DFT results

methylated amorphous SiO2 (a model of SiOCH), with 2.8 Si-CH3 and 1.4 OH per nm², reaction Ru(tmm)(CO)3 → Ru(tmm)(CO)2* + CO (Ru(tmm)(CO)3 = tricarbonyl(trimethylenemethane)ruthenium) at a full inhibitor layer of octylphosphonic acid (bound by OctPO3H2 + OH* → PC8H18O3* + H2O; 0.7 per nm²), 1.45 nm² cell, gas at 10 Pa by transition-state theory on ωB97M-V//r²SCAN+rVV10 (remark: not checked against measurements; a spectator ligand has slipped on or left its metal; from a constrained structure, not a true saddle; one patch of a glass that a learned potential made; the constraint may raise the top; the slab may have a lower form; the true top may be higher; with estimated vibrations) -> log k (base 10, k in s⁻¹) for the surface reaction from the adsorbed state at 250 °C -7.6
amorphous Si3N4 with 4.3 NH2 and 4.3 NH per nm², reaction N-H* + HfCp(OMe)3 → N-Hf(C5H5)(OMe)2* + MeOH (HfCp(OMe)3 = (cyclopentadienyl)trimethoxohafnium) at a full inhibitor layer of acetylacetone (enol) (bound by Hacac + NH2* → C5H7O2* + NH3; 3.4 per nm²), 1.16 nm² cell, gas at 10 Pa by transition-state theory on rev-vdW-DF2//r²SCAN+rVV10 (remark: not checked against measurements; from a constrained structure, not a true saddle; its edge-sharing tetrahedra may be unusually reactive; one patch of a glass that a learned potential made; the slab has a lower form; with estimated vibrations) -> log k (base 10, k in s⁻¹) for the surface reaction from the adsorbed state at 250 °C -35.8